Calculated properties

At the r²SCAN level, ZnSb2SeSCl2 (Cm) (on the lattice of HgSb2SeSCl2) shows an onset of the high-absorption region (α ≥ 10/μm) of 2.045 eV, a spectral reflectance at 589 nm of 30.36 %, a real part of the complex refractive index at 589 nm of 3.342, an imaginary part of the refractive index at 589 nm of 0.584, a real part of the complex refractive index at 193 nm of 1.293 and an imaginary part of the refractive index at 193 nm of 1.837. At the GGA-PBEsol level, Hf2GeAs3 (P-4m2) shows a density of states within about 0.2 eV of the Fermi energy of 0.319 states/eV per atom. At the r²SCAN level, MgSnP2O8 (C2/m) (-0.5% biaxial strain in the (010) plane) shows an electron effective mass m* of 0.57 m_0. According to GGA-PBEsol, K2Fe2AlGaH12 (C2) (+1.5% biaxial strain in the (001) plane) (remark: doubtful) has a hole eff. mass (directional harmonic avg.) of 6.972 m_0. At the r²SCAN level, CaRh2O6 (P-31m) shows an enthalpy of formation of -1.36 eV per atom. According to r²SCAN+D3(BJ)-ATM, C4H6Cl10Ge4 (P-1) (+1% uniaxial strain along [010], other dimensions held) has an E_strain of 0.072 meV per atom and an applied uniaxial stress (σ > 0 for tension) of 0.126 GPa. According to PET-OMat-S (machine-learned potential), ScKSnS4 (Imma) has an enthalpy of formation of -1.03 eV per atom. At the r²SCAN level, SrZnSi (Pnma) shows a density of states within about 0.4 eV of the Fermi energy of 0.148 states/eV per atom. According to r²SCAN, HfRh2P2 (P-3m1) has a calculated band gap of 0.00 eV. According to GGA-PBEsol, InAl5P2As4 (Cm) has a calculated band gap of 1.16 eV. According to r²SCAN, Nb2CoAl4 (Cm) (no spin) has a density of states within about 0.4 eV of the Fermi energy of 0.557 states/eV per atom and an energy difference ΔE relative to the calculation started from ferromagnetic (FM) order of 239.1 meV per Co atom. At the PET-OMat-S (machine-learned potential) level, Fe7Co5PtNi (P4mm) shows an enthalpy of formation of -0.05 eV per atom.